Computed values

RbPt4Sn12 in Im-3 / r2SCAN / net magnetization: 0.00 μB/atom
Sr3NpO6 in R-3 / r2SCAN (remark: the magnetic order is undecided) / net magnetization: 0.00 μB/atom
Mn3Al2Ge in Cmmm / r2SCAN / net magnetization: 0.00 μB/atom
CsAsTeO6 in P312 / HSE06 / net magnetization: 0.00 μB/atom
Y4Au3Ge in Pmm2 / r2SCAN / net magnetization: 0.00 μB/atom
LaYO3 (lanthanum yttrium oxide) in Ibca / HSE06 / net magnetization: 0.00 μB/atom
MgIr6Al5 in Immm / r2SCAN / net magnetization: 0.00 μB/atom
Ga3Se2S2 in C2/m / r2SCAN / net magnetization: 0.00 μB/atom
Hf4GaGe in P4/mcc / r2SCAN / net magnetization: 0.00 μB/atom
Y5ZnS4 in I4/m / r2SCAN / net magnetization: 0.00 μB/atom
GeAsTe2 in P4/mmm / r²SCAN+rVV10 / net magnetization: 0.00 μB/atom
TaW5 in Cmmm / r2SCAN / net magnetization: 0.00 μB/atom